First-principles data

Compound; Symmetry; Case; Method; Work function [eV]
ErCuGe; P63mc; (10-12) surface, ending in half a plane of Cu over Ge; r²SCAN; 4.1
Ba₅Au₂In (102); I4/mcm, no. 140; Au termination above Ba; r²SCAN; 2.5